Calculations on MgNiGe (Imma) with r2SCAN yield a density ρ of 5.92 g/cm³, an energy above the convex hull of competing phases of 106 meV atom⁻¹, a cohesive energy of the solid of 3.67 eV atom⁻¹ and a density of states at the Fermi energy of 0.36 per eV per atom. Calculations on CrVO4-III with r2SCAN yield a density ρ of 4.04 g/cm³, an energy above the convex hull of competing phases of -4 meV atom⁻¹ and a cohesive energy of the solid of 5.75 eV atom⁻¹. Calculations on MnZrSe3 (Fddd) with r2SCAN yield a density ρ of 5.29 g/cm³, an energy above the convex hull of competing phases of 50 meV atom⁻¹ and a cohesive energy of the solid of 4.57 eV atom⁻¹. Calculations on SrHg(SeO3)2 (P2_1/c) with r2SCAN yield a density ρ of 5.22 g/cm³, an energy above the convex hull of competing phases of 35 meV atom⁻¹ and a cohesive energy of the solid of 3.78 eV atom⁻¹. Calculations on BaCuO2 (Cmcm) with r2SCAN yield a density ρ of 5.87 g/cm³ and a cohesive energy of the solid of 4.77 eV atom⁻¹. With r2SCAN, we obtain for Y2Pt3Si (Pc) a density ρ of 11.38 g/cm³, an energy above the convex hull of competing phases of 24 meV atom⁻¹, a cohesive energy of the solid of 6.27 eV atom⁻¹ and a density of states at the Fermi energy of 0.34 per eV per atom. With r²SCAN+rVV10, we obtain for Li3LaCrN3 (R-3) a density ρ of 4.75 g/cm³, an energy above the convex hull of competing phases of 32 meV atom⁻¹ and a cohesive energy of the solid of 4.33 eV atom⁻¹. Calculations on RbMnCl3 (P6_322) with r²SCAN+U yield a density ρ of 2.50 g/cm³ and an energy above the convex hull of competing phases of 34 meV atom⁻¹. Experiment gives RbMnCl3 (hexagonal, P63/mmc) a density of 3.11 g/cm³ (single crystal). With r2SCAN, we obtain for Ba2AuGe3 (Fmmm) a density ρ of 6.85 g/cm³, a cohesive energy of the solid of 3.92 eV atom⁻¹ and a density of states at the Fermi energy of 0.14 per eV per atom. Calculations on KTaF6 (R-3) (no spin) with r2SCAN yield a density ρ of 3.62 g/cm³ and a cohesive energy of the solid of 5.26 eV atom⁻¹. With r2SCAN, we obtain for Ti4MoAl5 (P4/m) a density ρ of 4.43 g/cm³ and a density of states at the Fermi energy of 0.51 per eV per atom. Calculations on Y2Ni3 (Cmce) with r2SCAN yield a density ρ of 6.79 g/cm³, a cohesive energy of the solid of 4.80 eV atom⁻¹ and a density of states at the Fermi energy of 0.64 per eV per atom. With r2SCAN, we obtain for Sr8LaMn (P-3m1) a density ρ of 2.88 g/cm³, a cohesive energy of the solid of 2.14 eV atom⁻¹ and a density of states at the Fermi energy of 0.70 per eV per atom. With r²SCAN+U+rVV10, we obtain for CrMoBr2Cl4 (Fdd2) a density ρ of 3.69 g/cm³ and an energy above the convex hull of competing phases of 13 meV atom⁻¹. With r²SCAN+rVV10, we obtain for HgBr2 (Pnma) a density ρ of 6.38 g/cm³, an energy above the convex hull of competing phases of 8 meV atom⁻¹ and a cohesive energy of the solid of 1.77 eV atom⁻¹. Measurements on HgBr2 (Cmc21) find a density of 6.11 g/cm³ (298 K) and a cohesive energy of 1.57 eV per atom (heats of formation). With r2SCAN, we obtain for Sr2AlSbO6 (P63mc) a density ρ of 5.54 g/cm³, an energy above the convex hull of competing phases of 71 meV atom⁻¹ and a cohesive energy of the solid of 5.39 eV atom⁻¹. With r2SCAN, we obtain for UZr2TaC4 (R3m) a density ρ of 10.33 g/cm³, an energy above the convex hull of competing phases of 31 meV atom⁻¹, a cohesive energy of the solid of 7.68 eV atom⁻¹ and a density of states at the Fermi energy of 0.43 per eV per atom. Calculations on LiNpO3 (Cmcm) with r2SCAN yield a density ρ of 8.24 g/cm³, an energy above the convex hull of competing phases of 147 meV atom⁻¹ and a cohesive energy of the solid of 5.80 eV atom⁻¹. With r2SCAN, we obtain for Ca4Bi2O (I4/mmm) a density ρ of 5.33 g/cm³, an energy above the convex hull of competing phases of -73 meV atom⁻¹ and a cohesive energy of the solid of 3.98 eV atom⁻¹. Calculations on LiOH·2H2O (Cm) with r²SCAN+rVV10 yield a density ρ of 1.55 g/cm³, an energy above the convex hull of competing phases of 43 meV atom⁻¹ and a cohesive energy of the solid of 3.67 eV atom⁻¹. Calculations on CdZnSi2As4 (I-42m) with PBE yield a density ρ of 4.72 g/cm³, an energy above the convex hull of competing phases of 75 meV atom⁻¹, a cohesive energy of the solid of 2.94 eV atom⁻¹ and a density of states at the Fermi energy of 0.04 per eV per atom. Calculations on Y2Ni3Rh (R-3m) with r2SCAN yield a density ρ of 8.05 g/cm³, an energy above the convex hull of competing phases of 36 meV atom⁻¹, a cohesive energy of the solid of 5.09 eV atom⁻¹ and a density of states at the Fermi energy of 0.98 per eV per atom. Calculations on Li3TiCl6 (C2/m) with r2SCAN yield a density ρ of 2.30 g/cm³, an energy above the convex hull of competing phases of 20 meV atom⁻¹ and a cohesive energy of the solid of 3.71 eV atom⁻¹. Calculations on Ba2ZnF6 (I4/mmm) with r2SCAN yield a density ρ of 5.56 g/cm³ and a cohesive energy of the solid of 4.87 eV atom⁻¹. With r2SCAN, we obtain for LiCaAuC4 (C2) a density ρ of 4.06 g/cm³, an energy above the convex hull of competing phases of 428 meV atom⁻¹ and a cohesive energy of the solid of 5.21 eV atom⁻¹. Calculations on Ag3Sb (I-43m) with r2SCAN yield a density ρ of 9.37 g/cm³, an energy above the convex hull of competing phases of 85 meV atom⁻¹, a cohesive energy of the solid of 2.70 eV atom⁻¹ and a density of states at the Fermi energy of 0.32 per eV per atom. When Ag3Sb (phase not stated) is measured, the density is 9.88 g/cm³. With r2SCAN, we obtain for Cs2ThPaF11 (Cm) (no spin) a density ρ of 4.92 g/cm³ and a cohesive energy of the solid of 5.48 eV atom⁻¹. With PBE, we obtain for MgGa3 (Pm-3m) a density ρ of 5.17 g/cm³, an energy above the convex hull of competing phases of 13 meV atom⁻¹, a cohesive energy of the solid of 2.43 eV atom⁻¹ and a density of states at the Fermi energy of 0.33 per eV per atom. Calculations on NaH2PO4 (Fdd2) with r²SCAN+rVV10 yield a density ρ of 2.60 g/cm³, an energy above the convex hull of competing phases of -7 meV atom⁻¹ and a cohesive energy of the solid of 4.55 eV atom⁻¹. Experimentally, NaH2PO4 (P21/c) has a density of 2.36 g/cm³. With r2SCAN, we obtain for FePdF5 (P-1) a density ρ of 4.78 g/cm³ and a cohesive energy of the solid of 3.95 eV atom⁻¹. With r2SCAN, we obtain for tavorite-type Fe(SO4)(OH) a density ρ of 3.21 g/cm³, an energy above the convex hull of competing phases of -7 meV atom⁻¹ and a cohesive energy of the solid of 4.47 eV atom⁻¹. With r2SCAN, we obtain for RbSCN (R3m) a density ρ of 2.42 g/cm³, an energy above the convex hull of competing phases of 84 meV atom⁻¹ and a cohesive energy of the solid of 4.49 eV atom⁻¹.